Calculated properties

When NbCr2Ni9 (space group P4/mmm) is calculated with DFT (r2SCAN), the μ0M is 0.47 T and the spin polarization at EF is 89 %. When MgZr₂As₂ (space group P4/mbm, tetragonal) is calculated with DFT (r2SCAN), the reflectance dip wavelength is 550 nm and the minimum reflectance of the dip is 44 %. When Sr2FeScAsO3 (space group P4/nmm) is calculated with r2SCAN shifted to the HSE06 gap, the theoretical onset–gap separation (E_onset − E_gap) is 0.00 eV, the direct-transition absorption onset at α = 10 × 10⁴ cm⁻¹ is 2.17 eV, the α_direct at λ = 589 nm is 5.2 per μm and the ideal solar cell efficiency for a 0.5 μm thick absorber with direct absorption only is 31.8 %. When La₆Ge₂TeSe₃ (space group C2/m, monoclinic) is calculated with r2SCAN+rVV10, the reflectivity at 450 nm is 29 %, the reflectivity at 550 nm is 28 %, the reflectivity at 633 nm is 31 % and the reflectivity at 650 nm is 31 %. When the 119Sn Mössbauer spectrum of Ca2GaSn (space group Amm2) is calculated with DFT (r2SCAN), the Sn IS vs. CaSnO₃ or SnO₂ is 1.86 mm/s, the quadrupole splitting (QS) at the Sn site is 0.61 mm/s, the electric field gradient (EFG) Vzz at tin nuclei is -6.46 ×10²¹ V/m² and the asymmetry parameter η of the Sn EFG tensor is 0.97. When Cs3CrBr6 (space group P21/c) is calculated with r2SCAN+U+rVV10, the maximum spin moment within an atomic sphere is 2.91 μ_B, the splitting between spin-up and spin-down bands averaged over the top 1 eV of filled states is 0.007 eV, the splitting between spin-up and spin-down bands averaged over the bottom 1 eV of empty states is 0.017 eV and the min E(other magnetic orders) − min E(altermagnetic orders) is -0.1 meV per magnetic atom. When CaRu2C2 (space group I4/mmm) is calculated with DFT (r2SCAN) (remark: metallic, and in good metals electrons carry most of the heat), the ratio of bulk modulus to shear modulus is 2.23, the longitudinal sound velocity is 5.50 km s⁻¹, the transverse elastic wave velocity vt is 2.91 km s⁻¹, the Debye-averaged speed of sound is 3.26 km s⁻¹, the Debye temperature (ΘD) is 400 K and the minimal lattice thermal conductivity (k_min) is 1.1 W/m-K. We ran DFT (r2SCAN) on MoCr₄Pt (space group F-43m, cubic) and found that its formation energy is 0.15 eV/atom. We ran DFT (r2SCAN) on Y₃IrCu₂Al₃ (space group P-62m, hexagonal) and found that its reflectance dip wavelength is 460 nm and its minimum reflectance of the dip is 42 %. When Ca8Cu2In (space group C2/m) is calculated with DFT (r2SCAN), the shortest Ca–Cu bond length is 3.01 angstrom and the shortest Ca–In bond length is 3.33 angstrom. We ran DFT (r2SCAN) on MnFe₂Pd₉ (space group P4/mmm, tetragonal) and found that its average Bader volume of Mn is 10.9 Å³, its average Bader volume of Fe is 10.8 Å³ and its average Bader volume of Pd is 15.8 Å³. We ran DFT (r2SCAN) on Hf2GaAl6 (space group C2/m) and found that its absolute value of eQV_zz/h at the gallium nucleus is 48.3 MHz and its highest nuclear quadrupole resonance frequency of gallium is 24.2 MHz. We ran DFT (r2SCAN) on SrCrTeO6 (space group P-31c) and found that its 3d-projected electron count per Cr site in the occupied bands is 3.9, its mean energy of the filled chromium 3d states measured from the valence band edge is -2.83 eV, its 5s-projected electron count per Te site in the occupied bands is 0.7, its mean energy of the filled tellurium 5s states measured from the valence band edge is -9.73 eV, its 5p-projected electron count per Te site in the occupied bands is 1.2 and its mean energy of the filled tellurium 5p states measured from the valence band edge is -5.93 eV. When RbUTaS₆ (space group P312, trigonal) is calculated with r2SCAN+rVV10, the modulus of rigidity is 9.1 GPa, the Young's modulus E is 24.1 GPa, the Poisson's ratio σ is 0.33, the ρ_calc is 4.37 g cm⁻³, the bulk modulus under hydrostatic loading is 15.9 GPa and the universal anisotropy index (5G_V/GR + KV/KR − 6) is 4.1. We ran DFT (r2SCAN) on LaTiAs (space group P4/nmm, tetragonal) and found that its bare conduction-electron plasma energy Ep is 2.10 eV, its unscreened plasma energy (minimum over polarisation directions) is 1.60 eV, its lowest bulk plasmon energy is 14.62 eV, its absorptance averaged over the solar spectrum in the opaque limit is 52 %, its luminous transmittance T_lum for a 10 nm thin film is 36 % and its width of the hyperbolic frequency range is 0.00 eV. When CaYMg₁₄ (space group P-6m2, hexagonal) is calculated with DFT (r2SCAN), the width of the hyperbolic frequency range is 0.00 eV and the mean interband ε″ (800–2500 nm) is 69.